Calculated properties

amorphous InGaZnO4 of low density (4.75 g/cm³), O atom (neighbours Zn at 1.92 Å (which has 4 O), In at 2.00 Å (4 O), In at 2.08 Å (5 O); 2.39 Å from the defect) at an O vacancy (charge +2; the missing O was bonded to 3 In; nearest metals In at 2.4 Å, In at 2.6 Å, In at 2.9 Å, Zn at 3.1 Å and In at 4.0 Å), 1 eV broadening, energy scale calibrated to ZnO's measured peak; LAK with a full core hole on r²SCAN geometries (remark: not checked against measurements; a learned potential made the glass); oxygen K-edge photoabsorption cross section at peak 1 of 4: 0.28 Mb; absolute height of the 2nd of 4 peaks in the oxygen K-edge absorption spectrum: 0.86 Mb; O K-edge absorption cross section at the 3rd of 4 peaks: 0.85 Mb; O K-edge NEXAFS peak height (absolute cross section, 4th of 4 peaks): 0.43 Mb